At the mBJ level, Hf2SnBa3O9 in P4/mmm, no. 123 (under 1.5 GPa) shows a conduction-band effective mass of 0.50 m_e.
At the PBEsol level, InNi2CoSb in P3m1, no. 156 shows a DOS near EF (about ±0.2 eV) of 0.774 states/eV per atom, a G_Hill of 56.26 GPa, an aggregate Young's modulus Y (VRH) of 149.7 GPa, a C11 of 237.6 GPa, a C12 of 151.0 GPa and a C13 of 75.43 GPa.
At the PET-OMat-S+D3(BJ) (machine-learned potential) level, GaAlBAs2P in P21 shows an average volume per atom of 19 Å3/atom.
According to HSE06, SnPb2S3 in Pmmn, no. 59 has a computed electronic band gap of 1.2 eV.
At the SevenNet-l3i5 (machine-learned potential) level, BaSr3Ce2O6 in C2 shows a B0 of 88 GPa.
According to r2SCAN, BaCo2Ge in P63/mmc (at 3 GPa) has a computed electronic band gap of 0.0 eV.
According to PBEsol, Sn2CuPd2Ni in Immm, no. 71 (fixed NiAu2CuSn2 cell) has a ⟨dNN⟩ of 2.658 Å and a mean distance d_avg of the 9 nearest atoms from the Pd site of 2.752 Å.
According to HISS, Ag2Cu3Rh in Amm2, no. 38 has a computed electronic band gap of 0.0 eV.
At the WC level, Al3Ti2Hf2 in P6/mmm, no. 191 (+3% strain along [1-100], no Poisson relaxation) shows a computed electronic band gap of 0.0 eV.
At the LDA level, Co4V3TiGe4 in Pm, no. 6 (remark: doubtful: it includes the strain energy of another functional's geometry) shows a ΔEf of -0.4 eV atom⁻¹.
At the PBEsol+DMFT level, Fe2YC6 in P-31m, no. 162 shows a computed electronic band gap of 0.0 eV.
At the r2SCAN level, KGaGeO4 in I-4 (-3% uniaxial strain along [110], other dimensions held) shows a strain energy of 4.957 meV atom⁻¹ and a longitudinal stress in uniaxial tension (+) or compression (−) of -2.922 GPa.
At the PBEsol level, γ-MgH2 in Pbcn shows a conduction-band effective mass of 0.52 m_e.
At the HSE06 level, ordered Mg0.8Zn0.2Te in R-3m, no. 166 shows a computed electronic band gap of 0.3 eV.
At the evGW0@r2SCAN level, β-acetonitrile (C2H3N) in Cmc21 (at 2 GPa) shows a computed smallest direct gap of 10.84 eV.
According to r2SCAN, ordered Nb0.8Ta0.2C in I4/m, no. 87 has a B0 of 317 GPa.
According to PBEsol, Y2CuPSe2 in I-4m2, no. 119 (remark: doubtful) has an average high-frequency dielectric constant of 8.265 and a n_avg (long-wavelength limit, mean over directions) of 2.875.
According to SevenNet-0 (machine-learned potential), PtNi5 in P-62m (remark: without LO-TO splitting) has an ω_max(Γ) of 260 cm-1.
According to PBEsol, Cd7S5Se2 in C2/m has a ΔEf of -0.5 eV atom⁻¹.
At the r2SCAN level, RuCo2AgCu4 in R-3m shows an average volume per atom of 13 Å3/atom.
According to HSE06, Ti3SiC in Cmcm has a lowest zone-centre optic mode frequency (negative when imaginary) of 181.6 cm-1.
According to r2SCAN, NiW3Nb2 in C2, no. 5 (under 8 GPa) has a DOS near EF (about ±0.2 eV) of 0.919 states/eV per atom.
At the LAK level, TaMg5O6 in C2/m, no. 12 (remark: doubtful: it includes the strain energy of another functional's geometry) shows a ΔEf of -2.4 eV atom⁻¹.
At the r2SCAN level, AsGaO2S in P4mm shows a hole effective mass (harmonic mean over directions) of 0.568 m_e.